First-principles data

r2SCAN meta-GGA gives a neutral Ti monovacancy (8-fold site) in rhombohedral Co$_4$Ti$_3$Mg [R$\bar{3}$m, No. 166] (pure-element reservoirs, 32-atom supercell) (remark: doubtful: it includes the strain energy of another functional's geometry) a formation enthalpy of 3.95 eV. HSE06 hybrid DFT predicts that LuHOSe [P21/m] has a V/N of 16.1 Å³ per atom.